Calculated properties

Task: estimate the r2SCAN+rVV10 result for 2H-WTe₂.
Answer: cell volume per atom 25.8 Å3/atom

Measurements on unstrained Hf0.5Ti0.5O2 (Pbcn) find a density of 7.21 g/cm³.
Q: What does PBE give for orthorhombic ordered Hf₀.₅Ti₀.₅O₂ (P2₁2₁2) ((001) biaxial strain, ε = -1%)?
A: The lattice constant a is 4.685 Å, the unit-cell parameter b is 5.063 Å, the c-axis lattice parameter is 5.737 Å, the volumetric mass density is 7.087 g/cm³, the ⟨dNN⟩ is 1.958 Å and the shortest bond length from O to its first coordination sphere is 1.899 Å.

Q: What does PBE give for monoclinic OsFeNi₆ (C2/m) ((001) biaxial strain, ε = +1.5%)?
A: The distance from osmium to the furthest atom in its first coordination sphere is 2.573 Å and the strain perpendicular to the (001) plane is -1.431 %.

Q: What does PBEsol give for trigonal LuYO₃ (P3m1) (remark: doubtful)?
A: The distance from lutetium to the furthest atom in its first coordination sphere is 2.196 Å.

Q: What does PET-OMat-S (machine-learned potential) give for hexagonal VReIr₆ (P6̄m2) ((101̄0) biaxial strain, ε = +1.5%)?
A: The cell volume per atom is 14.6 Å3/atom.

Task: estimate the PBEsol result for CuMgPI (Pmm2) (at 1 GPa).
Answer: cell volume per atom 24.5 Å3/atom

Q: What does PBEsol give for B1 LaAs ((001) biaxial strain, ε = -3%)?
A: The strain energy per atom is 33.68 meV/atom and the mean biaxial stress (tension positive) is -6.733 GPa.

Q: What does PBE give for hexagonal ordered Ge₀.₇₅Si₀.₂₅ (P6̄m2) (+1% axial strain in the [0001] direction) (remark: doubtful: the gap is so narrow that the bands may be crossed or inverted)?
A: The calculated band-gap energy is 0.14 eV.

Q: What does PBEsol give for rhombohedral ZnSiN₂ (R3m)?
A: The elastic constant C13 is 95.60 GPa, the elastic constant C33 is 369.6 GPa and the elastic constant C44 is 76.62 GPa.

Task: estimate the LDA result for orthorhombic CoNiGeSi (Pmc2₁).
Answer: N(E) within ~0.2 eV of EF 0.367 states/eV per atom

Task: estimate the PBEsol result for a sheet of ordered W₀.₅Mo₀.₅S₂ (uniaxial strain εyy = +3%, y in-plane and ⊥ shortest lattice vector).
Answer: resulting in-plane strain in the transverse direction -0.592 %

Q: What does r2SCAN give for NbSb2O6 (Pbca)?
A: The N(E) within ~0.4 eV of EF is 0.262 states/eV per atom.

Task: estimate the PBEsol result for Li2IrS3 (C2/m).
Answer: cell volume per atom 20.8 Å3/atom

Task: estimate the Stillinger-Weber (force field) result for monoclinic Cd₆SeTe₅ (Cm).
Answer: bulk modulus 44 GPa

Q: What does r2SCAN give for tetragonal Pb₂TiZrO₆ (P4/mmm)?
A: The volumetric mass density is 8.109 g/cm³, the ⟨dNN⟩ is 2.159 Å, the lattice constant a is 5.710 Å, the c-axis lattice parameter is 4.079 Å and the ⟨dNN⟩ (Ti site, 6-fold coordination) is 1.981 Å.

Task: estimate the PBE result for a sheet of WTeSe (both in-plane lattice constants changed by +1.5%).
Answer: strain energy per atom 5.614 meV/atom and mean in-plane stress (σxx + σyy)/2 (negative in compression) 1.735 N/m